First-principles data

compound & system & theory & remark & NQCC C_Q for ¹⁷O [MHz] & asymmetry parameter η of the electric field gradient tensor \\
\hline
amorphous InGaZnO4 (cooled at 3 K/ps) & O atom (bonded to 2 In, 1 Ga and 1 Zn at 1.85 to 2.29 Å), defect-free, quenched sample 2 & r2SCAN & such values missed their lab check; a learned potential made the glass & 4.40 & 0.54 \\